Simulation summary

Within binary-encounter-Bethe (BEB) theory on Hartree-Fock orbitals with an ωB97M-V threshold, gaseous Si(OH)(OEt)3 (name: triethoxy(hydroxy)silane) (remark: not checked against measurements) is found to have a total electron ionization cross section at 12 eV of 0.168 Å², a total electron ionization cross section at 15 eV of 1.46 Å², a total electron ionization cross section at 20 eV of 5.99 Å², a total electron ionization cross section at 30 eV of 13.9 Å², a total electron ionization cross section at 50 eV of 21.3 Å² and a total electron ionization cross section at 70 eV of 23.5 Å². Within binary-encounter-Bethe (BEB) theory on Hartree-Fock orbitals with an ωB97M-V threshold, gaseous [AlH3]2 (name: aluminium trihydride dimer) (remark: not checked against measurements) is found to have a total electron ionization cross section at 12 eV of 0.138 Å², a total electron ionization cross section at 15 eV of 1.43 Å², a total electron ionization cross section at 20 eV of 3.87 Å², a total electron ionization cross section at 30 eV of 6.81 Å², a total electron ionization cross section at 50 eV of 8.39 Å² and a total electron ionization cross section at 70 eV of 8.31 Å². gaseous Si(vinyl)F3 (name: trifluoro(vinyl)silane) was studied in binary-encounter-Bethe (BEB) theory on Hartree-Fock orbitals with an ωB97M-V threshold (remark: not checked against measurements), where its total electron ionization cross section at 12 eV equals 0.0755 Å², its total electron ionization cross section at 15 eV equals 0.481 Å², its total electron ionization cross section at 20 eV equals 1.55 Å², its total electron ionization cross section at 30 eV equals 4.43 Å², its total electron ionization cross section at 50 eV equals 7.46 Å² and its total electron ionization cross section at 70 eV equals 8.58 Å². Within binary-encounter-Bethe (BEB) theory on Hartree-Fock orbitals with an ωB97M-V threshold, gaseous In(OAc)3 (name: tris(acetato)indium) (remark: not checked against measurements) is found to have a total electron ionization cross section at 12 eV of 0.184 Å², a total electron ionization cross section at 15 eV of 1.17 Å², a total electron ionization cross section at 20 eV of 4.98 Å², a total electron ionization cross section at 30 eV of 12.3 Å², a total electron ionization cross section at 50 eV of 19.9 Å² and a total electron ionization cross section at 70 eV of 22.6 Å².